First-principles data

At the HSE06 level, a substitutional molybdenum impurity at the aluminum site in AlN (charge +1, spin 1, about C3v symmetry, nucleus: Al with 4 N at 1.87 to 1.91 Å, 3.18 Å from the atom with the most spin, mean of 6 alike) (remark: the isotropic part lacks core polarization) shows an isotropic hyperfine parameter a for ²⁷Al of 9.80 MHz and a ²⁷Al anisotropic hyperfine constant b (A∥ = a + 2b) of 1.02 MHz. At the LAK on r2SCAN geometries level, an O atom (of a hydroxyl; neighbours Zn at 2.07 Å (which has 4 O), In at 2.17 Å (5 O), Zn at 2.21 Å (4 O); H at 0.974 Å; 0.97 Å from the defect) at an O vacancy holding two H (charge +2; as one H on metal and a hydroxyl; the missing O was bonded to 2 In and 2 Zn; nearest metals In at 2.1 Å, Zn at 2.1 Å, Zn at 2.4 Å, In at 2.8 Å and Zn at 3.0 Å) in amorphous In-Zn-O with In:Zn = 1:2 (remark: such values missed their lab check; a learned potential made the glass) shows a ¹⁷O NMR quadrupolar coupling parameter C_Q of -6.49 MHz and an asymmetry parameter η of the electric field gradient tensor of 0.19. At the r²SCAN level, an oxygen interstitial in monoclinic Ga<sub>2</sub>O<sub>3</sub> (spin-polarized, total moment 1 μB at charge state +1 and 0 μB at charge state 0) shows a generalized coordinate change ΔQ, charge states +1/0 of 3.06 amu^½ Å and a ΔR<sub>max</sub> between charge states +1 and 0 of 0.34 Å. According to rev-vdW-DF2, chlorine outdiffusion at the ruthenium (0001) surface (chlorine at 1.7 atoms/nm², subsurface-to-surface, from the lowest-energy site 2.15–4.3 Å deep to the lowest-energy surface site) (remark: not checked against measurements; metastable, as a structure with a displaced host atom lies over 1 eV lower; the saddle leads to a state with a displaced host atom; not the effective barrier, as the route passes a lower minimum that would trap the atom) has an E<sub>TS</sub> − E<sub>IS</sub> without zero-point energy of 0.10 eV. According to binary-encounter-Bethe (BEB) theory on G0W0 levels//ωB97X-D3(BJ), gaseous IrMe3 (name: trimethyliridium) (remark: not checked against measurements) has a total electron ionization cross section at 8 eV of 0.0579 Å², a total electron ionization cross section at 10 eV of 1.05 Å², a total electron ionization cross section at 12 eV of 2.17 Å², a total electron ionization cross section at 15 eV of 4.51 Å², a total electron ionization cross section at 20 eV of 8.80 Å² and a total electron ionization cross section at 30 eV of 14.3 Å². According to HSE06, nickel in an interstitial position in GaAs (at the lowest point of the migration energy curve) (remark: the same calculation in r2SCAN missed its lab check) has a V<sub>rel</sub> (q = 0) of 6.8 Å3. According to ωB97M-V/SMD//B3LYP-D4, the aqueous cleavage of the Si-O bond of Si(OH)3-OH by acetic acid (3 further explicit waters, etchant at 1 mol/L, associative path) (remark: this method missed its lab check) has a Gibbs free energy of the intermediate (adduct) relative to the separated reactants at 25 °C of 51.0 kJ/mol. At the PBEsol on HSE06 geometries level, C on Si's site next to F on C's site in 4H-SiC in P63mc (4H polytype, charge +2, spin 1/2, on the hexagonal site of Si and the quasi-cubic site of C, about Cs symmetry, nucleus: Si with 4 C at 1.88 to 1.93 Å, 3.03 Å from the atom with the most spin, mean of 2 alike) shows a spin density integrated over the atom's Voronoi cell of 0.018 electrons. At the DD-r2SCAN level, the sodium-gold pair (Na<sub>i</sub>–Au<sub>Si</sub>) in Si (spin-polarized, total moment 0 μB at charge state 0 and 1 μB at charge state -1, not the lowest-energy structure but a metastable one at charge state 0) (remark: the spin is unsure; a lower electronic state was found; such values missed their lab check) shows a 0 K emission peak width (FWHM) for capture of a CBM electron by the 0 charge state of 0.08 eV. According to rev-vdW-DF2, an ordered monolayer of the alcohol C8H18O (R-OH → RO* + ½ H2, R = octyl) on clean TiN(100) (3.74 molecules/nm², 1 per cell) (remark: this kind of calculation missed its lab check; such tilts were far too large) has a tail tilt angle θ from the surface normal of 51 degrees. At the ωB97M-V/SMD//B3LYP-D4 level, the reaction HOCl + SiH<sub>2</sub>(OH)(AsH<sub>2</sub>) → HCl + SiH<sub>2</sub>(OH)(OAsH<sub>2</sub>) in aqueous solution (purely implicit solvation in pure water, undissociated molecules at 1 M) (remark: checked against only a few measurements) shows a Gibbs free energy change for the reaction at 25 °C of -303.5 kJ/mol and an electronic reaction energy ΔE of -308.7 kJ/mol. At the r2SCAN on HSE06 geometries level, Ni on La's site in hexagonal La2O3 in P-3m1 (charge -2, spin 1/2, about C1 symmetry, nucleus: Ni with 3 O at 1.94 to 2.10 Å and 2 La at 3.00 to 3.02 Å, part of the defect and with the most spin) shows a spin density integrated over the atom's Voronoi cell of 0.944 electrons.